Computed values

1. Ag3Zn5Al3 (space group P3m1): G0W0@r2SCAN hot-electron inelastic mean free path at 5 eV calculated with G0W0 4.2 nm, G0W0 quasiparticle lifetime of holes 2 eV below the Fermi level 12.8 fs, hole λ_inel (2 eV, G₀W₀) 13.6 nm